Calculated properties

compound  case  theory  remark  stable charge state for EF from EV to EC in In0.5Ga0.5As [e]
As vacancy with added NH near the interface of Al2O3 on cation-terminated In0.5Ga0.5As(001)  2.0 Å beneath interface 1 in In0.5Ga0.5As, upper cation-terminated (001) In0.5Ga0.5As–Al2O3 interface  HISS  one site in one model; shallow levels aren't counted  1